Computed values

With PBEsol, we obtain for Mo randomly substituted for Ir in iridium (space group Fm-3m) (defect-to-lattice-site ratio 5.8:100) a shortest distance from Mo to the nearest Mo of 2.77 Å, a shortest distance from Mo to the nearest Ir of 2.65 Å and a shortest distance from Ir to the nearest Ir of 2.66 Å.